DFT results

Crystal, Space group, Functional, Heat of formation [eV atom⁻¹]
WAu, Cmme, r2SCAN+SOC, 0.3